AgAuZn [No. 194] by r2SCAN → nearest-neighbour Au–Zn distance 2.59 Å, dNN(Ag–Ag) 2.81 Å
In2Mg5Pd [No. 139] by r2SCAN → dNN(Mg–Mg) 2.94 Å, nearest-neighbour Mg–Pd distance 2.94 Å, dNN(In–In) 3.07 Å
Fe6Ge6Mn [No. 191] by r2SCAN → nearest-neighbour Fe–Ge distance 2.48 Å, nearest-neighbour Mn–Ge distance 2.75 Å
AcF12K2Mg3 [No. 166] by r2SCAN → nearest-neighbour Mg–F distance 1.97 Å, nearest-neighbour Ac–F distance 2.55 Å, nearest-neighbour K–F distance 2.57 Å
Ba5Ag2Au [C2/c] by r2SCAN → nearest-neighbour Ba–Au distance 3.19 Å, nearest-neighbour Ba–Ag distance 3.45 Å
Ag4GaMg3 [No. 71] by r2SCAN → nearest-neighbour Mg–Ag distance 2.86 Å, nearest-neighbour Mg–Ga distance 2.88 Å
FeCo7 [P4/mmm] by r2SCAN → dNN(Co–Co) 2.46 Å, nearest-neighbour Fe–Co distance 2.49 Å
C14H18Cl2N2O2Ti [Cc] by r2SCAN+rVV10 → nearest-neighbour H–C distance 1.08 Å, nearest-neighbour N–C distance 1.34 Å, nearest-neighbour C–O distance 1.39 Å, nearest-neighbour Ti–O distance 1.77 Å, nearest-neighbour Ti–Cl distance 2.35 Å
Ba4O12PdRe2 [No. 12] by r2SCAN → nearest-neighbour Re–O distance 1.81 Å, nearest-neighbour Pd–O distance 2.03 Å, nearest-neighbour Ba–O distance 2.62 Å
Al6GaHf [No. 65] by r2SCAN → dNN(Al–Al) 2.60 Å, nearest-neighbour Ga–Al distance 2.75 Å, nearest-neighbour Hf–Al distance 2.78 Å
Br3Na7O2 [No. 139] by r2SCAN → nearest-neighbour Na–O distance 2.25 Å, nearest-neighbour Na–Br distance 2.93 Å
BBi3O6 [No. 62] by r2SCAN → nearest-neighbour B–O distance 1.43 Å, nearest-neighbour Bi–O distance 2.07 Å
AuPd3Si4Yb2 [No. 115] by r2SCAN → dNN(Si–Si) 2.32 Å, nearest-neighbour Pd–Si distance 2.45 Å, nearest-neighbour Au–Si distance 2.50 Å, nearest-neighbour Yb–Si distance 3.16 Å
NaTlGeCl4 [P21/m] by r2SCAN+rVV10 → nearest-neighbour Ge–Cl distance 2.32 Å, nearest-neighbour Na–Cl distance 2.71 Å, nearest-neighbour Tl–Cl distance 2.79 Å
In3K3S8Sn [No. 166] by r2SCAN+rVV10 → nearest-neighbour Sn–S distance 2.59 Å, nearest-neighbour In–S distance 2.63 Å, nearest-neighbour K–S distance 3.15 Å
La2O7Th2 [No. 115] by r2SCAN → nearest-neighbour La–O distance 2.32 Å, nearest-neighbour Th–O distance 2.38 Å